{"compound": "isolated slab with 8 metal-atom layers built from bulk ferroelectric Pca21 Hf₀.₅Zr₀.₅O₂ in the (101) orientation", "system": "polar axis c, Hf and Zr in alternate planes, in-plane lattice relaxed, with areas as cut, with 1 × (OH⁻ added on the positive face and H⁺ added on the negative face) per 37 Å² cell", "method": "r2SCAN+rVV10", "remark": "not checked against measurements", "E_surf (mean of both faces, relative to the crystal and free H2O at 0 K) [J/m^2]": 1.38, "ΔE vs. bulk m-phase (P21/c) and free H₂O at 0 K [meV per cation]": 433.8, "bulk energy of the parent phase with respect to monoclinic P21/c bulk [meV per cation]": 38.7}